First-principles data

According to ωB97M-V/SMD//B3LYP-D4, the first transition state in the aqueous cleavage of the Si-O bond of Si(C(CH3)3)(OH)2-OSiH3 (a cluster model of a low-k film or a silane's monolayer) by water (3 further explicit waters, in pure water, associative path; at this point: Si-O forms and 2 H transfers) has a bond order (Wiberg) of the Si–O linkage to the departing fragment of 0.55, an IAO charge on the central Si atom of 1.73 e, an IAO charge q(O) of the leaving atom of -1.04 e and a Wiberg bond order (WBO) of the forming silicon–oxygen bond of 0.49. According to ωB97M-V/SMD//B3LYP-D4, the third TS in the aqueous-phase acid hydrolysis of the Si-O bond of Si(OH)₂F-OSi(OH)₃ (a cluster model of SiO₂) with H₃O⁺ (1 further explicit water, etchant at 1 mol/L, associative path; at this point: H transfer) has a bond order (Wiberg) of the Si–O linkage to the departing fragment of 0.33, an IAO charge on the central Si atom of 1.97 e and an IAO charge q(O) of the leaving atom of -0.83 e. At the ωB97M-V/SMD//B3LYP-D4 level, the first intermediate in the aqueous cleavage of the Si-O bond of Si(OSiH3)(OH)F-OSiH3 (a cluster model of SiO2) by HF2⁻ with NH4⁺ (3 further explicit waters, etchant at 1 mol/L, its parts already together, associative path; at this point: adduct) shows a bond order (Wiberg) of the Si–O linkage to the departing fragment of 0.67, an IAO charge on the central Si atom of 1.93 e and an IAO charge q(O) of the leaving atom of -1.00 e. According to ωB97M-V/SMD//B3LYP-D4, the first transition state in the aqueous cleavage of the Si-O bond of SiF3-OSi(OH)3 (a cluster model of SiO2) by acetic acid (3 further explicit waters, etchant at 1 mol/L, associative path; at this point: Si-O forms) has a bond order (Wiberg) of the Si–O linkage to the departing fragment of 0.76, an IAO charge on the central Si atom of 2.08 e, an IAO charge q(O) of the leaving atom of -1.02 e and a Wiberg bond order (WBO) of the forming silicon–oxygen bond of 0.22. At the ωB97M-V/SMD//B3LYP-D4 level, the second transition state in the aqueous cleavage of the Si-O bond of SiF3-OGa(OH)2(H2O) (a cluster model of a silicate of Ga) by water (helped by H3PO4) (3 further explicit waters, etchant at 1 mol/L, associative path; at this point: 2 H transfers) shows a bond order (Wiberg) of the Si–O linkage to the departing fragment of 0.65, an IAO charge on the central Si atom of 2.01 e and an IAO charge q(O) of the leaving atom of -0.93 e.